Calculated properties

K2RbTlCd2Si2S8 (P222, no. 16)
functional: PBEsol
volume per atom: 24.0 Å3/atom

RbBrCl2 (R-3m), neutral Cl vacancy, 48-atom cell
functional: PBEsol+SOC
net spin magnetisation per cell: 0.994 Bohr magnetons
largest local magnetic moment (spin contribution): 0.396 Bohr magnetons
max. abs. orbital moment on a single atom: 0.006 Bohr magnetons

Ag3PSe4 (Pmn2_1, no. 31), Ge_Se (site 1 of 3), 1 in 16
functional: PBEsol
substitution energy: 1.04 eV

(010) LaO2 surface (C2/m, no. 12), 10.2 Å film
functional: r2SCAN+rVV10+SOC
E_surf: 1.23 J/m^2